Computed values

[r2SCAN+rVV10] amorphous ZrF4, reaction Zr(TMEDA)* + 4 F* → Zr vacancy + ZrF4(TMEDA)(g) (TMEDA = tetramethylethylenediamine) at a top Zr atom (originally bonded to 6 F), 1.39 nm² cell (remark: not checked against measurements; one site of one small amorphous model): desorption energy (E_des) of the etch product = 3.59 eV
[RPBE//r2SCAN+rVV10] fluorinated monoclinic ZrO2(-111), with 18.0 F per nm², reaction Zr(Me2amd)2* + 2 F* → Zr vacancy + ZrF2(Me2amd)2(g) (Me2amd = N,N'-dimethylacetamidinate) at a top Zr atom (originally bonded to 6 F; already out on the surface, 6.4 Å from its lattice site), in a rebuilt form of the surface, 1.33 nm² cell (remark: not checked against measurements; includes a rearrangement of the surface; the last uptake includes an O atom's return to its site; the surface has many rebuilt forms, and lower ones may exist; the surface is metastable, as it has a lower form): desorption energy (E_des) of the etch product = 0.73 eV